Relaxed structures from a DFT study of interstitial O near the interface of amorphous ZrO2 on amorphous Al2O3

They can include metastable forms and reference structures, such as a clean host or a free molecule. Learned potentials proposed many of the starting structures, and made any amorphous part.

A periodic cell (Al52O159Zr40), relaxed in r2SCAN:
251
Lattice="11 0 0 0 11 0 0 0 23.5601" pbc="T T T"
O 0.732 4.498 0.147
Zr 0.052 6.508 0.286
Zr 4.646 2.211 0.437
Zr 1.181 9.537 0.442
O 2.354 0.2 0.535
O 9.608 3.109 0.53
O 3.849 5.371 0.51
O 6.979 7.18 0.525
Zr 8.16 1.732 0.754
O 9.945 8.223 0.95
Zr 7.934 8.875 1.044
Zr 4.457 9.987 1.053
O 4.345 7.735 1.445
O 1.397 7.647 1.506
O 8.555 10.902 1.456
O 0.847 1.93 1.641
O 7.474 4.953 1.597
O 6.25 9.774 1.808
Zr 5.414 5.741 1.915
O 4.345 1.012 2.01
O 5.024 3.624 2.017
O 10.234 5.784 2.103
Zr 0.001 3.763 2.189
O 0.57 9.995 2.331
O 6.954 1.6 2.541
O 3.147 9.804 2.617
Zr 2.062 0.632 2.786
O 1.653 4.296 3.043
Zr 10.627 8.185 2.964
O 8.503 8.941 3.104
Zr 2.968 7.856 3.253
Zr 8.328 5.337 3.414
O 3.948 6.084 3.377
O 6.68 6.688 3.37
Zr 7.447 10.798 3.423
Zr 5.223 2.336 3.607
O 9.547 3.605 3.651
O 1.202 7.054 3.981
O 3.313 1.591 4.128
O 9.075 0.718 4.246
O 6.983 3.921 4.221
O 9.447 6.971 4.345
O 0.998 0.763 4.497
O 6.1 9.59 4.475
Zr 2.725 4.877 4.608
O 4.461 3.86 4.734
Zr 7.501 7.955 4.88
O 10.973 9.042 4.858
O 6.514 1.448 5.132
Zr 8.375 2.505 5.076
O 3.454 8.396 5.105
O 1.772 3.356 5.637
Zr 10.418 10.836 5.559
O 7.57 5.989 5.702
O 8.545 9.58 5.71
Zr 0.128 7.146 5.816
Zr 2.372 1.393 6.018
Zr 5.88 4.747 6.011
O 1.713 5.858 6.14
Zr 4.808 9.429 6.15
O 4.205 0.402 6.284
O 10.077 1.982 6.31
O 10.238 5.387 6.445
O 4.224 5.907 6.473
O 6.483 8.275 6.64
O 7.768 3.51 6.733
O 1.345 10.838 6.793
O 4.919 3.227 7.199
Zr 0.731 4.125 7.232
O 1.06 8.036 7.404
Zr 5.798 1.366 7.462
O 7.819 0.772 7.609
Zr 8.488 5.342 7.606
O 9.97 10.44 7.601
Zr 2.913 6.87 7.702
Zr 7.877 9.541 7.652
O 1.613 2.339 7.922
O 8.976 7.526 7.888
O 6.433 5.3 8.001
O 3.734 8.737 7.951
O 5.858 10.307 7.957
Zr 9.548 1.603 8.274
O 10.018 3.748 8.442
O 1.568 5.433 8.545
Zr 0.768 9.832 8.46
O 3.983 0.981 8.869
Zr 5.105 4.188 9.037
O 6.189 2.383 9.251
O 4.115 6.048 9.425
O 0.036 0.751 9.528
Zr 4.321 10.037 9.537
O 8.603 5.587 9.634
O 8.472 9.501 9.638
Zr 2.255 1.761 9.794
O 3.226 3.641 9.787
O 2.204 10.411 9.843
Zr 9.431 7.505 9.969
O 8.942 2.175 10.136
O 5.82 8.498 10.149
O 0.084 8.7 10.055
O 2.313 7.411 10.27
Zr 2.135 5.338 10.505
Zr 9.621 4.067 10.637
O 0.83 3.72 10.655
O 5.786 10.96 10.724
O 5.614 4.055 11.077
O 10.656 6.083 11.11
Zr 4.512 7.271 11.078
Zr 5.642 1.901 11.159
Zr 7.268 9.672 11.24
Zr 10.173 0.847 11.466
O 3.711 1.619 11.463
O 3.701 9.105 11.469
O 8.415 7.883 11.639
Zr 1.578 8.951 11.579
O 1.29 1.436 11.772
O 8.18 0.406 11.974
O 8.258 4.463 12.172
O 3.26 5.926 12.207
O 6.174 6.57 12.225
O 10.182 2.725 12.284
Al 6.536 4.839 12.295
O 10.942 10.105 12.296
Al 0.888 3.172 12.378
Al 2.743 1.227 12.921
Al 10.78 6.29 12.883
O 6.457 2.147 12.991
O 1.15 7.462 13.031
O 0.685 4.787 13.219
Al 7.535 7.371 13.153
O 6.94 9.123 13.21
O 2.113 10.47 13.398
Al 8.105 1.369 13.552
O 2.231 2.907 13.552
O 9.108 6.338 13.703
O 4.246 0.644 13.837
Al 2.756 6.597 13.814
O 9.807 0.745 13.871
O 6.621 4.644 14.059
Al 8.409 4.572 14.146
Al 0.316 10.683 14.051
O 3.553 8.197 14.158
Al 5.607 1.542 14.444
Al 3.57 10.018 14.438
O 8.649 2.843 14.481
O 4.373 5.878 14.673
O 7.024 0.489 14.758
Al 1.524 4.083 14.844
O 6.761 7.312 14.921
Al 6.842 9.722 14.87
O 0.854 1.204 15.069
Al 10.223 2.128 15.096
Al 4.905 7.544 15.199
Al 5.396 4.632 15.31
O 1.94 5.826 15.255
O 10.808 9.639 15.376
O 10.83 3.837 15.5
O 5.173 9.509 15.465
O 5.195 2.844 15.57
O 8.218 9.171 15.829
O 8.412 5.216 15.97
O 3.034 10.786 15.96
Al 8.199 7.296 16.076
Al 2.173 1.334 16.228
O 2.375 3.194 16.182
O 9.976 7.076 16.366
O 9.636 1.222 16.504
Al 9.309 10.424 16.519
Al 10.221 5.182 16.614
Al 0.046 8.454 16.659
O 4.319 7.372 16.865
Al 2.221 6.237 16.992
O 5.828 4.884 17.07
Al 4.346 10.307 17.166
Al 5.47 2.434 17.336
O 1.625 7.922 17.305
O 5.251 0.763 17.41
O 7.222 2.844 17.547
Al 7.622 4.652 17.508
O 0.677 5.518 17.567
Al 8.495 1.657 17.744
O 7.348 7.137 17.663
O 10.324 9.688 17.786
O 7.999 10.978 17.786
O 2.407 1.542 17.943
Al 2.477 3.386 17.979
Al 5.617 7.633 17.999
O 9.526 4.341 18.093
O 3.146 5.19 18.096
O 5.548 9.36 18.199
O 2.99 10.077 18.403
O 4.348 3.165 18.585
Al 4.858 4.983 18.63
Al 2.145 8.652 18.834
Al 6.911 10.22 18.9
O 1.094 3.568 19.145
Al 0.057 5.077 19.238
O 9.129 2.032 19.318
O 7.568 5.09 19.264
Al 2.622 0.514 19.446
O 5.313 6.581 19.354
Al 7.993 6.922 19.428
Al 10.659 10.37 19.385
O 9.739 6.744 19.51
O 7.672 8.807 19.676
O 0.801 0.628 19.752
Al 8.758 3.792 19.767
O 0.676 8.972 19.755
O 2.998 7.893 20.164
O 6.672 0.403 20.276
O 1.03 6.223 20.282
Al 0.917 2.314 20.38
O 5.279 4.42 20.447
O 2.675 2.02 20.464
Al 10.904 7.581 20.485
O 9.375 10.742 20.501
Al 3.907 3.22 20.596
Al 8.263 1.232 20.716
O 10.178 4.211 20.753
O 3.644 10.664 20.787
O 7.766 2.974 21.016
Al 2.623 6.311 21.043
Al 5.737 6.048 21.137
O 7.275 6.949 21.17
Al 3.879 8.913 21.343
Al 5.225 0.27 21.422
O 2.917 4.542 21.378
Al 7.158 8.688 21.364
O 4.996 2.208 21.601
O 5.567 9.347 21.564
Al 6.336 3.421 21.826
O 10.103 8.557 21.833
O 4.345 6.923 21.895
O 0.422 2.414 22.105
Al 9.526 10.436 22.245
O 0.425 8.095 22.337
O 8.588 0.982 22.47
O 6.413 5.031 22.547
Al 10.325 3.855 22.558
O 8.049 9.462 22.651
O 2.005 6.41 22.794
O 9.425 5.539 22.956
O 0.062 10.879 23.029
O 3.154 8.893 23.068
O 5.113 0.308 23.214
Al 2.506 4.543 23.159
Al 1.272 1.547 23.463
O 6.576 2.653 23.477
O 2.769 2.779 23.459
Al 7.736 5.683 23.515
Al 3.537 7.092 23.527

A periodic cell (Al52O159Zr40, charge -1, net moment 1 μB), relaxed in r2SCAN:
251
Lattice="11 0 0 0 11 0 0 0 23.5601" pbc="T T T"
Al 1.247 1.656 0.02
O 0.7 4.587 0.13
Zr 10.921 6.614 0.094
Al 3.223 7.214 0.092
Zr 4.647 2.233 0.424
Zr 1.179 9.655 0.437
O 7.022 7.217 0.497
O 2.401 0.288 0.61
O 9.711 3.021 0.577
O 3.641 5.501 0.57
Zr 8.209 1.722 0.787
O 10.021 8.288 1.009
Zr 7.976 8.903 1.043
Zr 4.481 10.009 1.069
O 1.605 7.66 1.283
O 4.341 7.805 1.449
O 8.57 10.899 1.516
O 7.38 4.976 1.621
O 0.983 2.077 1.786
O 6.291 9.799 1.805
Zr 5.328 5.826 1.876
O 4.424 1.071 2.028
O 4.981 3.688 1.981
O 10.153 5.875 2.091
Zr 0.008 3.894 2.186
O 0.68 9.925 2.447
O 7.023 1.639 2.606
O 3.269 9.884 2.707
Zr 2.118 0.677 2.838
Zr 10.597 8.188 2.992
O 1.622 4.439 3.1
O 8.508 8.934 3.122
Zr 2.948 7.941 3.244
Zr 8.297 5.372 3.383
O 3.938 6.164 3.387
O 6.651 6.727 3.374
Zr 7.458 10.798 3.459
Zr 5.259 2.4 3.577
O 9.541 3.664 3.645
O 1.176 7.129 3.947
O 9.105 0.751 4.241
O 3.362 1.635 4.162
O 6.974 3.934 4.22
O 9.428 6.987 4.39
O 1.038 0.789 4.549
O 6.07 9.583 4.47
Zr 2.751 4.941 4.628
O 4.48 3.913 4.713
Zr 7.481 7.96 4.884
O 10.919 9.053 4.932
Zr 8.384 2.532 5.046
O 3.419 8.397 5.143
O 6.52 1.467 5.164
Zr 10.433 10.873 5.561
O 1.818 3.39 5.663
O 7.548 6.001 5.716
O 8.476 9.664 5.685
Zr 0.106 7.168 5.833
Zr 2.403 1.424 6.047
Zr 5.885 4.749 6.011
O 1.699 5.899 6.136
Zr 4.798 9.432 6.145
O 4.214 0.4 6.294
O 10.077 2.016 6.314
O 10.234 5.389 6.452
O 4.215 5.907 6.48
O 7.761 3.522 6.723
O 6.477 8.284 6.652
O 1.371 10.864 6.832
O 4.901 3.225 7.192
Zr 0.731 4.138 7.224
Zr 5.816 1.375 7.436
O 1.056 8.043 7.428
O 7.827 0.784 7.637
Zr 8.483 5.345 7.602
Zr 7.873 9.563 7.639
O 9.972 10.451 7.591
Zr 2.91 6.883 7.702
O 1.597 2.356 7.938
O 8.996 7.539 7.862
O 6.429 5.297 8.014
O 3.74 8.741 7.97
O 5.861 10.323 7.958
Zr 9.559 1.612 8.275
O 10.013 3.755 8.447
O 1.579 5.43 8.544
Zr 0.769 9.842 8.461
O 3.97 0.989 8.87
Zr 5.094 4.182 9.031
O 6.183 2.387 9.243
O 4.113 6.047 9.425
O 0.036 0.748 9.534
Zr 4.324 10.049 9.538
O 8.613 5.599 9.629
O 8.478 9.497 9.633
Zr 2.25 1.76 9.799
O 3.225 3.639 9.809
O 2.205 10.41 9.855
Zr 9.443 7.511 9.954
O 8.947 2.174 10.139
O 5.829 8.498 10.148
O 0.09 8.701 10.063
O 2.315 7.407 10.28
Zr 2.127 5.337 10.512
O 0.831 3.702 10.647
Zr 9.629 4.064 10.628
O 5.798 10.961 10.722
O 5.615 4.053 11.075
O 10.679 6.076 11.094
Zr 4.517 7.269 11.07
Zr 5.64 1.901 11.154
Zr 7.275 9.661 11.235
Zr 10.175 0.841 11.47
O 3.715 1.598 11.472
O 3.711 9.104 11.466
O 8.433 7.876 11.632
Zr 1.585 8.95 11.58
O 1.291 1.422 11.775
O 8.186 0.397 11.971
O 8.258 4.448 12.156
O 3.282 5.913 12.202
O 6.188 6.572 12.219
O 10.188 2.72 12.287
Al 6.541 4.841 12.284
O 10.94 10.093 12.3
Al 0.895 3.16 12.372
Al 2.742 1.206 12.926
Al 10.801 6.278 12.87
O 6.446 2.118 12.993
O 1.165 7.451 13.03
O 0.717 4.781 13.192
Al 7.558 7.361 13.15
O 6.971 9.115 13.213
O 2.116 10.444 13.389
O 2.234 2.885 13.55
Al 8.098 1.348 13.551
O 9.129 6.311 13.683
Al 2.778 6.575 13.809
O 4.233 0.628 13.863
O 9.808 0.727 13.871
O 6.635 4.638 14.044
Al 8.421 4.551 14.126
O 3.571 8.176 14.149
Al 0.315 10.656 14.057
Al 3.57 9.989 14.437
Al 5.605 1.516 14.46
O 8.643 2.82 14.475
O 4.399 5.873 14.677
O 7.029 0.469 14.757
Al 1.541 4.046 14.842
O 6.788 7.303 14.918
Al 6.862 9.703 14.878
O 0.859 1.166 15.073
Al 10.223 2.1 15.09
O 1.969 5.786 15.238
Al 4.926 7.536 15.202
Al 5.422 4.626 15.307
O 10.83 3.808 15.446
O 10.813 9.611 15.385
O 5.19 9.483 15.459
O 5.205 2.847 15.554
O 8.233 9.161 15.85
O 8.418 5.192 15.958
O 3.01 10.705 15.964
Al 8.204 7.286 16.099
Al 2.181 1.272 16.24
O 2.375 3.133 16.18
O 9.985 7.05 16.354
O 9.64 1.204 16.508
Al 9.332 10.404 16.549
Al 10.214 5.139 16.581
Al 0.055 8.426 16.672
O 4.343 7.39 16.868
Al 2.219 6.18 16.984
O 5.864 4.866 17.061
Al 4.353 10.251 17.163
O 5.227 0.736 17.295
Al 5.476 2.399 17.313
O 1.625 7.86 17.309
O 7.225 2.781 17.527
Al 7.65 4.566 17.484
O 0.694 5.406 17.494
O 7.339 7.149 17.673
Al 8.52 1.628 17.773
O 10.373 9.69 17.805
O 8.031 10.946 17.823
O 2.46 1.487 17.95
Al 2.525 3.332 17.972
O 9.534 4.227 18.038
Al 5.618 7.631 18.022
O 3.185 5.14 18.053
O 5.588 9.362 18.236
O 2.994 10.022 18.402
O 4.394 3.135 18.581
Al 4.899 4.956 18.629
Al 2.141 8.599 18.846
Al 6.983 10.158 18.956
O 1.129 3.477 19.128
Al 0.096 4.971 19.167
O 7.58 5.031 19.22
O 9.745 6.641 19.31
O 9.13 2.005 19.353
O 5.302 6.567 19.364
Al 8 6.856 19.412
Al 10.716 10.31 19.447
Al 2.707 0.463 19.463
O 7.771 8.762 19.72
O 0.892 0.549 19.809
Al 8.78 3.773 19.78
O 0.639 8.844 19.754
O 1.141 6.171 20.057
O 3.049 7.918 20.162
O 6.735 0.383 20.29
Al 1.001 2.257 20.403
Al 10.896 7.382 20.358
O 2.754 1.989 20.469
O 5.311 4.419 20.452
Al 3.946 3.224 20.631
O 9.485 10.745 20.594
O 10.202 4.254 20.722
Al 8.313 1.199 20.77
O 3.779 10.623 20.758
Al 2.642 6.337 20.997
O 7.829 2.983 21.085
Al 5.671 6.066 21.191
O 7.27 6.874 21.158
Al 5.31 0.241 21.449
O 2.947 4.567 21.382
Al 7.302 8.623 21.428
Al 3.979 8.863 21.386
O 5.047 2.214 21.625
O 5.698 9.314 21.639
Al 6.375 3.425 21.869
O 10.218 7.38 21.95
O 4.293 6.966 21.952
O 0.48 2.485 22.092
O 0.131 9.243 22.316
Al 9.743 10.503 22.363
O 8.56 0.929 22.518
Al 10.313 3.846 22.555
O 6.284 5.033 22.624
O 1.848 6.534 22.612
O 8.339 9.346 22.645
O 9.303 5.326 23.034
Al 2.452 4.593 23.139
O 3.161 8.999 23.065
O 5.147 0.322 23.228
O 0.005 0.298 23.418
O 6.613 2.663 23.525
O 2.776 2.848 23.465
Al 7.666 5.653 23.539

A periodic cell (Al52O159Zr40, charge -2), relaxed in r2SCAN:
251
Lattice="11 0 0 0 11 0 0 0 23.5601" pbc="T T T"
O 0.734 4.473 0.051
Zr 10.899 6.415 0.242
Zr 1.131 9.51 0.325
Zr 4.65 2.204 0.446
O 6.726 7.142 0.433
O 3.846 5.368 0.499
O 2.496 0.106 0.578
O 9.704 2.987 0.559
O 10.073 9.474 0.702
Zr 8.112 1.826 0.828
Zr 7.945 8.778 1.046
Zr 4.443 9.931 1.034
O 1.066 7.661 1.382
O 4.188 7.756 1.432
O 0.933 1.772 1.54
O 7.444 4.923 1.484
O 9.229 7.246 1.478
O 8.214 10.962 1.451
O 6.195 9.612 1.843
Zr 5.442 5.811 1.886
O 4.47 1.054 2.045
O 5.033 3.673 1.988
O 10.389 5.371 2.096
Zr 0.062 3.531 2.221
O 0.901 9.947 2.401
O 7.063 1.805 2.714
Zr 2.174 0.598 2.772
Zr 10.55 8.409 2.812
O 3.414 9.871 2.806
O 1.799 4.133 2.954
Zr 8.518 5.416 3.125
O 8.534 9.121 3.15
O 6.798 6.735 3.296
Zr 2.98 7.952 3.339
Zr 7.332 10.831 3.333
O 3.983 6.185 3.403
Zr 5.227 2.454 3.619
O 9.538 3.516 3.614
O 1.231 7.06 3.872
O 3.357 1.635 4.156
O 7.035 4.077 4.214
O 9.501 7.006 4.247
O 8.94 0.659 4.344
O 0.992 0.821 4.455
Zr 2.71 4.897 4.489
O 6.119 9.638 4.533
O 4.475 3.969 4.737
O 0.02 9.108 4.764
Zr 7.542 7.975 4.872
Zr 8.321 2.557 5.018
O 6.396 1.614 5.245
O 3.44 8.358 5.234
O 1.748 3.404 5.604
Zr 10.406 10.858 5.55
Zr 0.167 7.197 5.664
O 7.563 6.132 5.831
O 8.674 9.428 5.816
Zr 2.35 1.446 5.983
Zr 5.959 4.792 6.003
O 1.752 5.897 6.063
Zr 4.824 9.47 6.199
O 4.17 0.423 6.345
O 10.073 2.011 6.279
O 10.267 5.499 6.463
O 4.314 5.964 6.562
O 7.796 3.589 6.706
O 6.486 8.347 6.665
O 1.338 10.881 6.775
O 4.917 3.283 7.199
Zr 0.744 4.19 7.196
O 1.038 8.075 7.331
Zr 5.796 1.415 7.429
O 7.823 0.792 7.58
Zr 8.512 5.41 7.624
Zr 2.939 6.908 7.617
O 9.99 10.49 7.622
Zr 7.89 9.546 7.69
O 1.639 2.396 7.909
O 8.91 7.567 8.016
O 3.717 8.78 7.996
O 5.852 10.354 7.999
O 6.479 5.314 8.057
Zr 9.557 1.631 8.231
O 10.05 3.78 8.431
Zr 0.795 9.835 8.424
O 1.613 5.478 8.511
O 3.998 1.032 8.943
Zr 5.104 4.243 9.012
O 6.195 2.429 9.234
O 0.067 0.803 9.515
O 4.106 6.091 9.45
Zr 4.327 10.075 9.56
O 8.636 5.594 9.672
O 8.49 9.561 9.695
Zr 2.237 1.785 9.789
O 3.229 3.66 9.81
O 2.206 10.423 9.848
Zr 9.446 7.526 10.015
O 0.099 8.728 10.044
O 8.945 2.184 10.111
O 5.819 8.515 10.181
O 2.3 7.425 10.354
Zr 2.141 5.35 10.486
Zr 9.626 4.057 10.625
O 0.835 3.723 10.67
O 5.788 10.983 10.779
Zr 5.582 1.939 11.109
O 5.611 4.086 11.075
O 10.686 6.094 11.131
Zr 4.497 7.288 11.102
Zr 7.264 9.683 11.269
Zr 10.181 0.827 11.431
O 3.672 1.634 11.493
O 3.703 9.134 11.499
Zr 1.58 8.96 11.585
O 8.416 7.892 11.676
O 1.266 1.415 11.786
O 8.21 0.396 11.985
O 8.264 4.462 12.184
O 3.256 5.9 12.221
O 10.165 2.695 12.277
Al 6.541 4.847 12.293
O 6.171 6.577 12.252
O 10.92 10.085 12.316
Al 0.868 3.158 12.384
Al 2.713 1.204 12.934
Al 10.789 6.28 12.903
O 6.443 2.116 12.951
O 1.152 7.453 13.075
Al 7.537 7.368 13.177
O 0.652 4.759 13.251
O 6.948 9.118 13.25
O 2.097 10.44 13.416
Al 8.107 1.355 13.542
O 2.205 2.883 13.563
O 9.11 6.327 13.727
Al 2.75 6.572 13.822
O 4.219 0.626 13.857
O 9.789 0.711 13.916
Al 8.41 4.548 14.139
O 6.621 4.616 14.057
Al 0.288 10.646 14.072
O 3.571 8.164 14.164
Al 5.602 1.524 14.406
Al 3.57 9.986 14.441
O 8.646 2.819 14.487
O 4.377 5.841 14.695
O 7.014 0.485 14.756
Al 1.514 4.043 14.854
O 6.771 7.274 14.941
Al 6.852 9.723 14.902
O 0.848 1.157 15.084
Al 10.209 2.081 15.124
Al 4.92 7.51 15.208
Al 5.41 4.595 15.319
O 1.94 5.785 15.266
O 10.804 9.611 15.433
O 10.831 3.78 15.52
O 5.182 9.482 15.478
O 5.22 2.8 15.574
O 8.218 9.146 15.868
O 8.415 5.165 15.984
O 3.029 10.72 15.972
Al 8.201 7.257 16.095
Al 2.175 1.273 16.229
O 2.38 3.135 16.173
O 9.971 7.033 16.394
O 9.639 1.182 16.546
Al 10.209 5.117 16.624
Al 9.332 10.378 16.582
Al 0.035 8.409 16.709
O 4.351 7.353 16.873
Al 2.194 6.182 17.005
O 5.859 4.828 17.075
Al 4.339 10.236 17.184
Al 5.487 2.359 17.336
O 1.609 7.862 17.34
O 5.25 0.693 17.435
Al 7.643 4.577 17.533
O 7.234 2.769 17.604
O 0.659 5.458 17.569
O 7.368 7.082 17.685
Al 8.527 1.597 17.818
O 8.017 10.924 17.834
O 2.435 1.477 17.934
O 10.339 9.632 17.866
Al 2.505 3.317 17.963
Al 5.64 7.589 18.016
O 9.523 4.232 18.086
O 3.155 5.134 18.062
O 5.554 9.314 18.234
O 2.963 10.003 18.406
O 4.346 3.105 18.545
Al 4.86 4.92 18.61
Al 2.104 8.593 18.879
Al 6.923 10.165 18.94
O 1.118 3.493 19.111
Al 0.094 5.001 19.25
O 7.612 5.023 19.288
O 5.322 6.513 19.34
Al 2.64 0.453 19.442
O 9.194 1.907 19.394
Al 8.027 6.859 19.451
Al 10.664 10.275 19.513
O 9.765 6.707 19.587
O 0.818 0.558 19.719
O 7.687 8.74 19.675
Al 8.79 3.702 19.796
O 0.668 8.874 19.882
O 3.039 7.848 20.14
O 1.108 6.151 20.218
O 6.756 0.327 20.337
Al 0.919 2.245 20.353
O 5.304 4.339 20.381
O 2.685 1.959 20.457
Al 3.918 3.159 20.592
Al 10.956 7.438 20.628
O 10.221 4.165 20.72
O 9.469 10.58 20.732
Al 8.372 1.094 20.844
O 3.713 10.621 20.751
Al 2.668 6.267 21.031
O 7.836 2.874 21.069
Al 5.738 5.977 21.105
O 7.284 6.88 21.173
Al 3.922 8.867 21.315
Al 5.273 0.223 21.446
O 2.968 4.5 21.356
Al 7.194 8.625 21.369
O 5.03 2.143 21.559
O 5.608 9.301 21.586
Al 6.361 3.353 21.783
O 4.369 6.877 21.857
O 0.458 2.407 22.06
O 10.84 7.874 22.317
O 6.374 4.959 22.482
O 8.65 0.911 22.612
Al 10.342 3.78 22.555
O 8.189 9.243 22.625
Al 9.63 10.383 22.599
O 2.009 6.395 22.74
O 0.381 10.964 22.725
O 9.315 5.339 22.908
O 3.134 8.848 22.982
Al 2.497 4.537 23.132
O 5.165 0.286 23.233
Al 1.371 1.454 23.356
O 2.798 2.747 23.404
Al 7.661 5.713 23.428
O 6.564 2.64 23.462
Al 3.523 7.061 23.473
